Calculated properties

wurtzite GaN (P63mc), Cd on Ga's site next to Sc on Ga's site, charge 0, spin 1/2, about Cs symmetry, nucleus: Ga with 4 N at 1.93 to 1.95 Å, 1.95 Å from the atom with the most spin, mean of 2 alike; PBEsol on HSE06 geometries (remark: the isotropic part lacks core polarization); ⁶⁹Ga isotropic hyperfine coupling -45.0 MHz; dipolar hyperfine coupling T(⁶⁹Ga) (A∥ = A$_{iso}$ + 2T) 1.80 MHz